First-principles data

## BiInS2 (bismuth indium sulfide) (C2/c), electron carriers
r2SCAN + SOC results
remark: The undoped crystal's own electrons and holes change the coefficient by 10 μV/K or more up to 10²¹ per cm³ at 300 K, up to 10²¹ at 600 K and up to 10²¹ at 900 K, and the second set's often at heavier doping and lower temperature too. Those values hang on the overlap, and on giving electrons and holes the same relaxation time. r2SCAN can close a real gap. HSE06 gives these bands no gap
Seebeck coefficient α for a doping density of 1e+18/cm³ at 300 K: -1 μV K⁻¹
Seebeck coefficient α for a doping density of 1e+19/cm³ at 300 K: -1 μV K⁻¹
Seebeck coefficient α for a doping density of 1e+20/cm³ at 300 K: -1 μV K⁻¹

## β-GaS (P63/mmc), holes
r2SCAN + SOC results
Seebeck coefficient α for a doping density of 1e+21/cm³ at 300 K: 31 μV K⁻¹

## sulvanite Cu3VS4, electron carriers
HSE06 + SOC results
Seebeck coefficient α for a doping density of 1e+18/cm³ at 300 K: -674 μV K⁻¹
Seebeck coefficient α for a doping density of 1e+19/cm³ at 300 K: -476 μV K⁻¹
Seebeck coefficient α for a doping density of 1e+20/cm³ at 300 K: -282 μV K⁻¹
Seebeck coefficient α for a doping density of 1e+21/cm³ at 300 K: -112 μV K⁻¹

## hexagonal Sb2Te (P-3m1), p-type conduction
r2SCAN + SOC results
remark: The undoped crystal's own electrons and holes change the coefficient by 10 μV/K or more up to 10¹⁹ per cm³ at 300 K, up to 10²⁰ at 600 K and up to 10²⁰ at 900 K, and the second set's often at heavier doping and lower temperature too. Those values, of which some even have their sign reversed, hang on the gap, and on giving electrons and holes the same relaxation time. r2SCAN can close a real gap
Seebeck coefficient α for a doping density of 1e+18/cm³ at 300 K: 46 μV K⁻¹
Seebeck coefficient α for a doping density of 1e+21/cm³ at 300 K: 21 μV K⁻¹

## ZnS (zinc sulfide) (P3m1), p-type conduction
HSE06 + SOC results
Seebeck coefficient α for a doping density of 1e+18/cm³ at 300 K: 542 μV K⁻¹
Seebeck coefficient α for a doping density of 1e+19/cm³ at 300 K: 348 μV K⁻¹
Seebeck coefficient α for a doping density of 1e+21/cm³ at 300 K: 60 μV K⁻¹

## Pb5Zr4TiO15 (lead zirconium titanium oxide) (Cm), electron carriers
r2SCAN + SOC results
Seebeck coefficient α for a doping density of 1e+18/cm³ at 300 K: -498 μV K⁻¹
Seebeck coefficient α for a doping density of 1e+19/cm³ at 300 K: -305 μV K⁻¹
Seebeck coefficient α for a doping density of 1e+20/cm³ at 300 K: -143 μV K⁻¹
Seebeck coefficient α for a doping density of 1e+21/cm³ at 300 K: -47 μV K⁻¹

## WNiP2 (tungsten nickel phosphide) (P6_3/mmc), electron carriers
r2SCAN + SOC results
remark: The undoped crystal's own electrons and holes change the coefficient by 10 μV/K or more up to 10²¹ per cm³ at 300 K, up to 10²¹ at 600 K and up to 10²¹ at 900 K, and the second set's often at heavier doping and lower temperature too. Those values hang on the overlap, and on giving electrons and holes the same relaxation time. r2SCAN can close a real gap. HSE06 gives these bands no gap
Seebeck coefficient α for a doping density of 1e+20/cm³ at 300 K: -2 μV K⁻¹
Seebeck coefficient α for a doping density of 1e+21/cm³ at 300 K: -1 μV K⁻¹

## Bi2WO4(TeO3)2 (C2/c), electrons
HSE06 + SOC results
Seebeck coefficient α for a doping density of 1e+21/cm³ at 300 K: -37 μV K⁻¹

## Sr2GeTe2S2 (P2_1/m), p-type conduction
r2SCAN + SOC results
remark: The undoped crystal's own electrons and holes change the coefficient by 10 μV/K or more up to 10¹⁸ per cm³ at 600 K and up to 10¹⁹ at 900 K, and the second set's often at heavier doping and lower temperature too. Those values hang on the gap, and on giving electrons and holes the same relaxation time. r2SCAN usually makes a gap too narrow. HSE06 gives these bands a gap of 0.99 eV
Seebeck coefficient α for a doping density of 1e+21/cm³ at 300 K: 22 μV K⁻¹

## AgCuS (silver copper sulfide) (Cmcm), p-type conduction
r2SCAN + SOC results
remark: The undoped crystal's own electrons and holes change the coefficient by 10 μV/K or more up to 10¹⁹ per cm³ at 600 K and up to 10²⁰ at 900 K, and the second set's often at heavier doping and lower temperature too. Those values, of which some even have their sign reversed, hang on the gap, and on giving electrons and holes the same relaxation time. r2SCAN usually makes a gap too narrow. HSE06 gives these bands a gap of 1.04 eV
Seebeck coefficient α for a doping density of 1e+18/cm³ at 300 K: 458 μV K⁻¹
Seebeck coefficient α for a doping density of 1e+21/cm³ at 300 K: 49 μV K⁻¹

## SbTe (P-3m1), p-type conduction
r2SCAN + SOC results
remark: The undoped crystal's own electrons and holes change the coefficient by 10 μV/K or more up to 10¹⁹ per cm³ at 300 K, up to 10²⁰ at 600 K and up to 10²⁰ at 900 K, and the second set's often at heavier doping and lower temperature too. Those values hang on the overlap, and on giving electrons and holes the same relaxation time. r2SCAN can close a real gap. HSE06 gives these bands no gap
Seebeck coefficient α for a doping density of 1e+21/cm³ at 300 K: 9 μV K⁻¹

## Au3NbTe4 (gold niobium telluride) (P-43m), electron carriers
HSE06 + SOC results
Seebeck coefficient α for a doping density of 1e+18/cm³ at 300 K: -732 μV K⁻¹
Seebeck coefficient α for a doping density of 1e+19/cm³ at 300 K: -534 μV K⁻¹
Seebeck coefficient α for a doping density of 1e+20/cm³ at 300 K: -338 μV K⁻¹
Seebeck coefficient α for a doping density of 1e+21/cm³ at 300 K: -156 μV K⁻¹

## Bi2Te2O5(TeO3)2 (P2_1/c), p-type conduction
r2SCAN + SOC results
remark: The holes are so heavy that they may hop rather than move in bands, which the calculation assumes
Seebeck coefficient α for a doping density of 1e+18/cm³ at 300 K: 680 μV K⁻¹
Seebeck coefficient α for a doping density of 1e+19/cm³ at 300 K: 481 μV K⁻¹
Seebeck coefficient α for a doping density of 1e+20/cm³ at 300 K: 284 μV K⁻¹
Seebeck coefficient α for a doping density of 1e+21/cm³ at 300 K: 94 μV K⁻¹

## ScSbTe3 (Pnma), electron carriers
HSE06 + SOC results
Seebeck coefficient α for a doping density of 1e+21/cm³ at 300 K: -6 μV K⁻¹

## C11H8Cl2N2OZn (C2/c), electron carriers
r2SCAN + SOC results
remark: The electrons are so heavy that they may hop rather than move in bands, which the calculation assumes
Seebeck coefficient α for a doping density of 1e+21/cm³ at 300 K: -93 μV K⁻¹

## fluoborite (Mg3(BO3)F3), p-type conduction
HSE06 + SOC results
remark: The holes are so heavy that they may hop rather than move in bands, which the calculation assumes
Seebeck coefficient α for a doping density of 1e+18/cm³ at 300 K: 916 μV K⁻¹
Seebeck coefficient α for a doping density of 1e+19/cm³ at 300 K: 718 μV K⁻¹
Seebeck coefficient α for a doping density of 1e+20/cm³ at 300 K: 519 μV K⁻¹
Seebeck coefficient α for a doping density of 1e+21/cm³ at 300 K: 319 μV K⁻¹